First-principles data

RPBE gives the (001) surface of CoAl2 [P2/m] (12.7 Å film) a theoretical band gap Eg of 0.0 eV.
PBEsol gives the neutral Nb self-interstitial (Nbᵢ) in NbPb₂ScO₆ [Amm2] (supercell of 30 atoms) (remark: doubtful: the moment doesn't fit the electron count, so bands are partly filled on this k-mesh) a total magnetization of the cell of 0.875 μ_B and a maximum atom-resolved spin moment of 0.635 μ_B.